Within DFT-r2SCAN, ordered PtGeTe0.75S0.25 (space group R3) is found to have a frequency of the highest optical mode at Γ in the computed cell of 280.6 cm⁻¹ and a ΔE_mix vs. P213 PtGeTe and P213 PtGeS of 46.05 meV per atom.
Within DFT-r2SCAN, Cs2KAu3Br6 (space group C2/m) is found to have a frequency of the highest optical mode at Γ in the computed cell of 246.6 cm⁻¹ and a ΔE_mix vs. R-3m KAuBr2 and R-3m CsAuBr2 of 1.557 meV per atom.
Within DFT-r2SCAN, barium zincate (space group Cmcm) is found to have a frequency of the highest optical mode at Γ in the computed cell of 656.3 cm⁻¹.
Within SevenNet-l3i5+D3(BJ) (machine-learned potential), HfS4Se (space group P-1) (remark: doubtful: it relaxed to a cell whose proportions differ from the given one's by over 8%) is found to have a frequency of the highest optical mode at Γ in the computed cell of 345.3 cm⁻¹.
KGaC (space group P63/mmc) was studied in DFT-r2SCAN, where its frequency of the highest optical mode at Γ in the computed cell equals 678.9 cm⁻¹.
Within r2SCAN+D3(BJ), BrCl2In (space group C2/m) is found to have a frequency of the highest optical mode at Γ in the computed cell of 282.0 cm⁻¹.
TeSePtS6 (space group Cm) was studied in PET-OMat-S+D3(BJ) (machine-learned potential), where its frequency of the highest optical mode at Γ in the computed cell equals 325.3 cm⁻¹.
Br6CsLiSn (space group P312) was studied in rev-vdW-DF2, where its frequency of the highest optical mode at Γ in the computed cell equals 291.6 cm⁻¹.
Within r2SCAN+D4, BaCa2O5Si (space group P-42m) is found to have a frequency of the highest optical mode at Γ in the computed cell of 926.5 cm⁻¹.
Within DFT-r2SCAN, K3F2Cl (space group Immm) is found to have a frequency of the highest optical mode at Γ in the computed cell of 244.3 cm⁻¹.
GeMgO3SZn2 (space group Pmm2) was studied in MACE-MPA-0 (machine-learned potential), where its frequency of the highest optical mode at Γ in the computed cell equals 555.3 cm⁻¹.
Within r2SCAN+D3(BJ), Bi3In4S4Sb (space group P1) is found to have a frequency of the highest optical mode at Γ in the computed cell of 283.0 cm⁻¹ and a ΔE_mix vs. C2/m InSbS and C2/m InBiS of -0.334 meV per atom.
ZnGa2SeS3 (space group Cm) was studied in DFT-HSE06, where its frequency of the highest optical mode at Γ in the computed cell equals 353.9 cm⁻¹ and its ΔE_mix vs. I-42m ZnGa2Se4 and I-42m ZnGa2S4 equals 4.157 meV per atom.
Within DFT-HSE06, BeGa2SeTe3 (space group P1) is found to have a frequency of the highest optical mode at Γ in the computed cell of 469.9 cm⁻¹.
Within DFT-PBEsol, Sn (space group Fm-3m) is found to have a frequency of the highest optical mode at Γ in the computed cell of 93.23 cm⁻¹.
Within r2SCAN+D3(BJ), Sc3H2FBr3I3 (space group Cm) is found to have a frequency of the highest optical mode at Γ in the computed cell of 973.9 cm⁻¹ and a ΔE_mix vs. R3m ScHBrI and R3m ScFBrI of -0.988 meV per atom.
WMoS4 (space group Cm) was studied in GFN1-xTB (tight binding) (remark: doubtful: it relaxed to a cell whose proportions differ from the given one's by over 8%), where its frequency of the highest optical mode at Γ in the computed cell equals 429.9 cm⁻¹.
Within r2SCAN+D4, Br4Cs2I2Th (space group C2/m) is found to have a frequency of the highest optical mode at Γ in the computed cell of 184.3 cm⁻¹ and a ΔE_mix vs. P-3m1 Cs2ThI6 and P-3m1 Cs2ThBr6 of 2.929 meV per atom.
Within PET-OMAD-S (machine-learned potential), InGaSeS (space group Pm) is found to have a frequency of the highest optical mode at Γ in the computed cell of 384.1 cm⁻¹ and a ΔE_mix vs. P21/m InGaS2 and P21/m InGaSe2 of 6.07 meV per atom.
Within WC, pyrite-type germania is found to have a frequency of the highest optical mode at Γ in the computed cell of 676.8 cm⁻¹.
Within PET-OMat-S (machine-learned potential), BaMgN4 (space group C2) is found to have a frequency of the highest optical mode at Γ in the computed cell of 1547 cm⁻¹.
Within PET-OMat-S (machine-learned potential), NiSn2 (space group I4/mcm) is found to have a frequency of the highest optical mode at Γ in the computed cell of 160.4 cm⁻¹.
Cl4SSe3Y4 (space group Fmm2) was studied in r2SCAN+D3(BJ), where its frequency of the highest optical mode at Γ in the computed cell equals 280.4 cm⁻¹ and its ΔE_mix vs. Pmmn YSCl and Pmmn YSeCl equals 3.265 meV per atom.
Within PET-MAD-S 1.6+D3(BJ) (machine-learned potential), ordered CsSn0.5Ge0.5FBr2 (space group Pm) is found to have a frequency of the highest optical mode at Γ in the computed cell of 508.8 cm⁻¹.
Within DFT-r2SCAN, GeSiSn (space group Cm) is found to have a frequency of the highest optical mode at Γ in the computed cell of 426.2 cm⁻¹ and a ΔE_mix vs. Imma Ge2Si and Imma Sn2Si of 7.900 meV per atom.
ordered LiZnAs0.25P0.75 (space group Cm) was studied in DFT-HSE06, where its frequency of the highest optical mode at Γ in the computed cell equals 352.7 cm⁻¹ and its ΔE_mix vs. P63mc LiZnAs and P63mc LiZnP equals 3.131 meV per atom.
Within r2SCAN+D3(BJ), ordered ScSi0.5Ge0.5Se3 (space group R3) is found to have a frequency of the highest optical mode at Γ in the computed cell of 465.3 cm⁻¹ and a ΔE_mix vs. R-3 ScSiSe3 and R-3 ScGeSe3 of -0.064 meV per atom.
Ag4ScZr (space group P4/mmm) was studied in PET-OMat-S (machine-learned potential), where its frequency of the highest optical mode at Γ in the computed cell equals 216.5 cm⁻¹.
ordered KNa0.5Li0.5S0.5Se0.5 (space group Pmm2) was studied in DFT-r2SCAN, where its frequency of the highest optical mode at Γ in the computed cell equals 323.7 cm⁻¹ and its ΔE_mix vs. P4mm K2Li2SSe and P4mm K2Na2SSe equals 25.18 meV per atom.
Within DFT-r2SCAN, Al4S7Sr (space group C2/c) is found to have a frequency of the highest optical mode at Γ in the computed cell of 526.9 cm⁻¹.
F6NbV (space group I4/mmm) (+1.5% biaxial strain in the (001) plane) was studied in MACE-MPA-0 (machine-learned potential), where its frequency of the highest optical mode at Γ in the computed cell equals 513.0 cm⁻¹, its strain energy per atom equals 4.982 meV per atom and its average in-plane stress (tensile positive) equals 2.947 GPa.
BaSrBi2S5 (space group Cm) was studied in DFT-r2SCAN, where its frequency of the highest optical mode at Γ in the computed cell equals 277.7 cm⁻¹ and its ΔE_mix vs. C2/m Ba2Bi2S5 and C2/m Sr2Bi2S5 equals 3.288 meV per atom.